HfVNiRh$_{5}$ in P4/mmm, element: Ni | r2SCAN, with a core hole | mean Ni 2p3/2 core-level binding energy from core-hole calculations: 852.27 eV | ΔE$_{B}$ of Ni 2p3/2 (max − min over sites): 0.00 eV